Compound; Symmetry; Case; Theory; Remark; Result; lab value
In5Ti2Zr; I4/mmm, No. 139; (100) face, film thickness 4.3 Å; DFT-r2SCAN; -; surface energy σ 1.27 J/m^2; -
BiCuSr; P4/nmm, No. 129; -; PBEsol+D3; doubtful: it includes the strain energy of another functional's geometry; E_f -0.48 eV per atom; -
Sr2YCu3O6; -; (101) film, about 11 Å thick (on the ordered crystal's own axes), with Au for the outermost Cu; DFT-r2SCAN; -; magnetic moment 0.07 Bohr magnetons per atom; -
wurtzite magnesium telluride; -; -; DFT-HSE06; -; "calculated maximum gap around the Fermi energy 3.318 eV; calculated occupied-unoccupied gap 3.318 eV"; band gap = 3.49 eV (β, wurtzite, direct)
LaCoN3; P-1; (100) surface, 12.1 Å film; DFT-HSE06; -; calculated band gap 1.61 eV; -
AlAs6In5; C2, No. 5; substitutional Sn impurity at the Al site (Sn_Al), 1 of 4 replaced; PET-OMAD-S+D3(BJ) (machine-learned potential); -; substitution energy E_sub 0.66 eV; -
indium disilicate; Fd-3m, No. 227; substitutional Co impurity at the Si site (Co_Si), 1 of 8 replaced; r2SCAN+rVV10; -; "net magnetic moment of the simulation cell (spin only) 1 μ_B; largest atomic spin magnetic moment 0.826 μ_B"; -
PdRhSe3; R-3, No. 148; -; PBEsol+DMFT; -; "maximum long-time d-shell magnetic moment in the paramagnetic phase 0.088 μ_B; largest equal-time local magnetic moment of any d shell 1.226 μ_B"; -
Rb2TcBr2I4; C2/m; (001) surface, 6.3 Å film; DFT-HSE06; -; calculated band gap 0.00 eV; -
AgP2VS6; -; Zn substituting for P in a sheet, 1 in 4; r2SCAN+D3(BJ)-ATM; "not the ground state; doubtful"; electron affinity 5.83 eV; -
Al3Ru2; I4/mmm, No. 139; substitutional Pt impurity at the Al site (Pt_Al) (next to 6 Al and 8 Ru), 1 of 15 replaced; AM05; -; average DOS within approximately ±0.4 eV of the Fermi level 0.287 states/eV per atom; -
Cl5Cs4Tl; I4, No. 79; -; DFT-r2SCAN; -; calculated minimum direct band gap 4.697 eV; -
BiPt2Se3; R-3m, No. 166; -; HSE06+D3(BJ); -; average DOS within approximately ±0.4 eV of the Fermi level 0.347 states/eV per atom; -
Ca2Rh3Zn; R-3m, No. 166; -; DFT-HSE06; -; average DOS within approximately ±0.4 eV of the Fermi level 0.428 states/eV per atom; -
RuSb3Zr5; P63/mcm, No. 193; neutral Sb monovacancy (V_Sb), 36 atoms per supercell; DFT-r2SCAN; -; average DOS within approximately ±0.4 eV of the Fermi level 0.728 states/eV per atom; -
Nb2Pd9Sb; P4/mmm, No. 123; neutral Nb monovacancy (V_Nb), 24-atom cell, μi = μi(pure element); DFT (LDA); doubtful: it includes the strain energy of another functional's geometry; defect formation energy 2.29 eV; -
CoCuSn2; P-3m1, No. 164; (10-10) face, film thickness 13.8 Å; DFT-PBEsol; -; workfunction 4.29 eV; -
chalcopyrite cadmium tin arsenide; I-42d, No. 122; substitutional Fe impurity at the Cd site (Fe_Cd), 1 of 8 replaced; r2SCAN+rVV10; -; "net magnetic moment of the simulation cell (spin only) 3.999 μ_B; largest atomic spin magnetic moment 3.325 μ_B"; -
GeMnNi4; -; (100) surface slab, around 11 Å in thickness, indices relative to the ordered structure's axes, outermost Ni exchanged for Au; DFT-PBEsol; -; magnetic moment 0.65 Bohr magnetons per atom; -
ordered Hf0.25Zr0.75MoSi; Pm, No. 6; -; DFT-PBEsol; -; "average DOS within approximately ±0.4 eV of the Fermi level 0.468 states/eV per atom; mixing enthalpy with respect to Pnma HfMoSi and Pnma ZrMoSi 0.401 meV atom⁻¹"; -
ScRhAs; Pnma; -; DFT-r2SCAN; -; average DOS within approximately ±0.4 eV of the Fermi level 0.578 states/eV per atom; -
Ca3Ga2Ge4; C2/m, No. 12; (010) face, film thickness 8.2 Å; HISS; doubtful: it includes the strain energy of another functional's geometry; surface energy σ 0.89 J/m^2; -
NiSe6V2; C2/m, No. 12; isolated sheet, 1L nanosheet; r2SCAN+D3(BJ); -; average DOS within approximately ±0.2 eV of the Fermi level 0.284 states/eV per atom; -
Ti6NiAs2; -; (10-10) film, about 12 Å thick (on the ordered crystal's own axes), with Zr for the outermost Ti; DFT-r2SCAN; -; magnetic moment 0.19 Bohr magnetons per atom; -
ordered Cd0.2Hg0.6Zn0.2S; Cm, No. 8; neutral S monovacancy (V_S) (site 2 of 5), 30-atom cell, μi = μi(pure element); DFT-r2SCAN; -; defect formation energy 1.64 eV; -
IrOSc3; R-3c, No. 167; (10-10) face, film thickness 5.3 Å; DFT-PBEsol; -; surface energy σ 1.46 J/m^2; -
ordered NbSnS3.5Se0.5; P3m1, No. 156; -; r2SCAN+D3(BJ); -; "a 3.537 Å; length of lattice vector c 23.83 Å"; -
Te4Ti2Zr; C2/m, No. 12; -; DFT-r2SCAN; -; "a 14.74 Å; lattice parameter b 3.888 Å; length of lattice vector c 7.179 Å; density 6.431 g/cm^3; average nearest-neighbor distance 2.803 Å; angle between the a and c axes of the conventional cell 119.0 deg"; -
BaCoLa2; P-3m1, No. 164; (11-20) face, film thickness 4.1 Å; DFT-r2SCAN; -; workfunction 2.37 eV; -
C3N4Ti8; C2/m, No. 12; neutral Ti monovacancy (V_Ti) (next to 3 C and 2 N), 30 atoms per supercell; DFT (LDA); -; average DOS within approximately ±0.4 eV of the Fermi level 0.342 states/eV per atom; -
Au8Ti; I4/mmm, No. 139; substitutional Cu impurity at the Au site (Cu_Au) (next to 11 Au and 1 Ti), 1 of 24 replaced; PET-OMat-S (machine-learned potential); -; substitution energy E_sub 0.09 eV; -
AsBiRh2; P21/c, No. 14; (010) face, film thickness 9.8 Å; DFT-HSE06; doubtful: it includes the strain energy of another functional's geometry; surface energy σ 0.84 J/m^2; -